Simulation summary

r²SCAN predicts that ordered Mg1.5Zn3.5Cu (R-3m) has a color coordinate L* of 89, a colour parameter a* of 3, a CIE b* of 0.00 and a C* of 3.

r²SCAN+rVV10 gives Ta2WS6 (C2/m) a color coordinate L* of 71, a colour parameter a* of -2, a CIE b* of 0.00 and a C* of 2.

r²SCAN predicts that Pd8Zn2Al (C2/m) has a color coordinate L* of 82, a colour parameter a* of 1, a CIE b* of 4 and a C* of 4.

r²SCAN predicts that Al2Ga2MgBa (P-3m1) has a color coordinate L* of 81, a colour parameter a* of -1, a CIE b* of -1 and a C* of 2.

r²SCAN predicts that Sc2CoPt (Fm-3m) has a color coordinate L* of 74, a colour parameter a* of 0.00, a CIE b* of 9 and a C* of 9.

r²SCAN gives CuNb4Si (P4/mcc) a color coordinate L* of 81, a colour parameter a* of 0.00, a CIE b* of 5 and a C* of 5.

r²SCAN predicts that Ga8Pt2Ir (C2/m) has a color coordinate L* of 77, a colour parameter a* of 0.00, a CIE b* of 0.00 and a C* of 0.00.

r²SCAN+rVV10 predicts that LaBi2 (Cmmm) has a color coordinate L* of 80, a colour parameter a* of -1, a CIE b* of 0.00 and a C* of 1.

r²SCAN predicts that Pd15Y4Sb (P4/mmm) has a color coordinate L* of 75, a colour parameter a* of 1, a CIE b* of -7 and a C* of 7.

r²SCAN gives V3W (Fm-3m) a color coordinate L* of 79, a colour parameter a* of 0.00, a CIE b* of 2 and a C* of 2.

r²SCAN gives Sn3Ti5S (P63/mcm) a color coordinate L* of 74, a colour parameter a* of 3, a CIE b* of 1 and a C* of 3.

r²SCAN predicts that Li2Mg2RuPdSn2 (P-4m2) has a color coordinate L* of 72, a colour parameter a* of 10, a CIE b* of 13 and a C* of 17.

r²SCAN predicts that AgPd9Sc2 (P4/mmm) has a color coordinate L* of 80, a colour parameter a* of -5, a CIE b* of -6 and a C* of 8.

r²SCAN predicts that ordered Hf2In0.5Al0.5C (P-6m2) has a color coordinate L* of 74, a colour parameter a* of 2, a CIE b* of 3 and a C* of 4.

r²SCAN gives LiNi3Si (Cmcm) a color coordinate L* of 78, a colour parameter a* of 0.00, a CIE b* of 6 and a C* of 6.

r²SCAN gives SrF (Fddd) a color coordinate L* of 74, a colour parameter a* of 1, a CIE b* of 23 and a C* of 23.

r²SCAN gives Ca4Ge5Si2 (P2/m) a color coordinate L* of 74, a colour parameter a* of 0.00, a CIE b* of -3 and a C* of 3.

r²SCAN gives Pt8CaP2 (C2/m) a color coordinate L* of 79, a colour parameter a* of 1, a CIE b* of 3 and a C* of 3.

r²SCAN gives Fe3Co5 (I4mm) a color coordinate L* of 78, a colour parameter a* of 2, a CIE b* of 2 and a C* of 3.

r²SCAN predicts that Rh12BaSi6 (R-3m) has a color coordinate L* of 76, a colour parameter a* of 0.00, a CIE b* of 3 and a C* of 3.

r²SCAN predicts that Ni2TiSi3 (I4/mmm) has a color coordinate L* of 78, a colour parameter a* of 1, a CIE b* of 1 and a C* of 1.

r²SCAN gives Ti5In2Si2 (Cmce) a color coordinate L* of 77, a colour parameter a* of -2, a CIE b* of 2 and a C* of 3.

r²SCAN gives ZnNi4Ca (F-43m) a color coordinate L* of 85, a colour parameter a* of -3, a CIE b* of 9 and a C* of 10.

r²SCAN gives LaIn7 (Fm-3m) a color coordinate L* of 92, a colour parameter a* of 0.00, a CIE b* of 4 and a C* of 4.